We ran r2SCAN with HSE06 band edges on interstitial V in Zn2VN3 (Cmc21) (remark: further charges may be stable) and found that its emission width at 300 K (hole capture at charge +2) is 0.38 eV.